Computed values

Formula & Case & Method & Remark & net adsorbate charge (Bader partitioning of the electron density) [e] & Δφ on adsorption [eV] & ω_max of the adsorbate (harmonic) [1/cm] \\
\hline
Si2H6 adsorbate on Ru(10-15) precovered with acetylacetonate (acac) at an areal density of 1.8 nm⁻² & 1.69 nm² cell, acac: acetylacetonate & rev-vdW-DF2 & an adsorbed state may be short-lived; only a state on top of the layer, and a chemisorbed one may have been missed; it may split as it lands & 0.01 & 0.09 & 2177 \\